[DFT-PBEsol] orthorhombic LaMnCuP2 [F222]: electronic DOS in a window of about ±0.4 eV centered on the Fermi energy = 0.705 states/eV per atom, spin polarisation in the vicinity of the Fermi level = -4.59 %, maximum spin magnetic moment on a single atom = 1.579 μ_B
[WC] cubic HfSe2 [Pa-3] (remark: doubtful: it includes the strain energy of another functional's geometry): E_f = -1.04 eV atom⁻¹
[DFT (r2SCAN)] rhombohedral La2FeTe [R-3m], at the lattice parameters of La2GaTe: longitudinal sound speed in the polycrystalline material = 3.019 km/s, isotropic aggregate V_S = 1.442 km/s, Debye characteristic temperature from elastic data = 150.5 K
[DFT-PBEsol] monoclinic ordered FeIn0.5Ga1.5Se4 [C2], spin-polarized, FM: mean atomic volume = 24.2 A^3/atom
[DFT (r2SCAN)] Al3B2Sb5 [I-4m2]: CBM effective mass = 0.27 m₀
[DFT (r2SCAN)] LiPt3 [Pm-3m]: electronic DOS in a window of about ±0.2 eV centered on the Fermi energy = 0.545 states/eV per atom
[DFT-PBEsol] tetragonal Ca2Au5Al2 [P4/mmm], -1% (100) biaxial strain: mean atomic volume = 19.7 A^3/atom
[PET-MAD-S 1.6 (machine-learned potential)] monoclinic In5AlN6 [Pm]: E_f = -0.32 eV atom⁻¹
[GAM] triclinic C12H4F4Cl2Se2 [P-1] (remark: doubtful): hole effective mass (harmonic mean over directions) = 1.082 m₀
[PBEsol0] trigonal ordered Hg0.5Zn0.5Se0.5Te0.5 [P3m1]: calculated smallest valence-to-conduction band gap at the same k-point = 0.886 eV
[SevenNet-l3i5 (machine-learned potential)] rhombohedral LaAuCu2 [R3m]: E_f = -0.35 eV atom⁻¹
[BEEF-vdW] CsMnBr3 [P63/mmc] (remark: not the ground state): net magnetization = 1.00 Bohr magnetons per atom